Compound	Space group	System	Functional	Remark	Result	experimental value
tetragonal AgMn$_2$GaTe$_4$	I$\bar{4}$2m	constrained to the AgZn$_2$GaTe$_4$ lattice	PBEsol	-	lowest zone-center optical phonon frequency (negative if imaginary) 30.60 1/cm	-
Rb2Sb2STe2Se	P1	-	LDA	-	volume per atom 34.9 Å3/atom	-
monoclinic Ga$_4$AlAs$_3$N$_2$	C2	-	PET-OMat-S+D3(BJ) (machine-learned potential)	-	volume per atom 17.2 Å3/atom	-
TaRu2Cu	Fm-3m	-	PBEsol	-	formation energy -0.08 eV per atom	-
cubic LiTaRuSi	F$\bar{4}$3m	-	PET-OMat-S (machine-learned potential)	without LO-TO splitting	highest optical phonon frequency at Γ 459 1/cm	-
Ba9TeSe2	C2/m	-	PET-OMAD-S (machine-learned potential)	-	bulk modulus K 11 GPa	-
BaSrFeTaO6	F-43m	-	r2SCAN	not the ground state	net magnetization 0.50 μB per atom	-
tetragonal MgHgZn$_2$Se$_4$	P$\bar{4}$m2	-4.5% biaxial strain in (001), no Poisson relaxation	HSE06	-	lowest zone-center optical phonon frequency (negative if imaginary) 20.37 1/cm	-
tetragonal Y$_2$ScInN$_4$	P4/mmm	-	PET-MAD-S 1.6 (machine-learned potential)	-	formation energy -1.49 eV per atom	-
orthorhombic Hf$_2$NbCN$_2$	Imm2	-	SevenNet-l3i5 (machine-learned potential)	-	volume per atom 11.7 Å3/atom	-
tetragonal TaW$_2$Mo$_2$	I4/mmm	-	BEEF-vdW	-	volume per atom 16.5 Å3/atom	-
rhombohedral RhCu$_5$	R32	-	PBEsol	-	theoretical band gap 0.00 eV	-
c-BN	-	uniaxial strain ε = +1.2% along [111]	non-SCC DFTB (tight binding)	-	strain energy 1.822 meV/atom; σ$_{uniaxial}$ (tensile > 0) 7.471 GPa	-
Ba2AuIn3	Cm	at 2 GPa	r2SCAN	-	theoretical band gap 0.00 eV	-
triclinic CoSnCl$_5$F	P1	at 0.5 gigapascals	HISS	-	largest local magnetic moment (spin contribution) 2.713 Bohr magnetons	-
WC-type VN	-	-	HSE06	-	theoretical band gap 0.00 eV	VN (NaCl type, Fm-3m): band gap 0 eV (a metal, no gap)